Computed values

[DFT (r2SCAN)] TiErGe, thin (001)-oriented layer, roughly 8 Å in thickness, outermost Er sites occupied by Gd: electronic density of states near the Fermi level (within about 0.2 eV) = 0.519 states/eV per atom, DOS spin polarization near EF = 69.75 %, maximum spin magnetic moment on a single atom = 6.862 μB
[DFT-PBEsol] AgDySb₂(101) slab (space group P4/nmm), d_slab = 7.9 Å: ⟨dNN⟩ = 2.872 Å, separation of the film's two opposite outermost atomic planes = 7.549 Å, shortest interatomic distance = 2.706 Å